Simulation summary

C2H6Se6 (P2_1/c, monoclinic) / rev-vdW-DF2 / calculated smallest direct gap 0.711 eV
C16H10HgN4S4 (C2, monoclinic), -2.4% (001) biaxial strain, out-of-plane dimension fixed / HSE06+D3 / calculated smallest direct gap 3.495 eV
Hf4ZrTiS2Se10 (P1, triclinic), under biaxial strain of +2% in the (001) plane / HSE06+D3(BJ) / calculated smallest direct gap 1.102 eV
NaNbS2 (P-6m2) / B1WC / calculated smallest direct gap 2.108 eV
SiSb4Se7 (P-3m1, trigonal) / BEEF-vdW / calculated smallest direct gap 0.468 eV
PtZnPb2O6 (R3, rhombohedral), in the PtNiPb2O6 lattice / HSE06 / calculated smallest direct gap 1.518 eV
α-Y2Si2O7, uniaxial strain ∥ [001]: +0.5% / HSE06 / calculated smallest direct gap 6.683 eV
PbGe3Te4 (R3m) / r2SCAN / calculated smallest direct gap 0.985 eV